[LDA] vanadium molybdenum silicide (V2MoSi) in #40: cell volume per atom = 12.9 Å³ per atom